Computed values

DFT-PBE gives tetragonal NbN (I41md, no. 109) (+1% equibiaxial strain in (100)) an energy relative to the unstrained cell of 4.679 meV/atom and a mean in-plane stress, positive in tension of 7.016 GPa. GFN1-xTB (tight binding) gives Mo6CaS8 (R-3) (-1.6% uniaxial strain along [0001]) a density of states within about 0.4 eV of the Fermi level of 0.563 states/eV per atom, an energy relative to the unstrained cell of 2.441 meV/atom and a uniaxial stress, positive in tension of -2.701 GPa.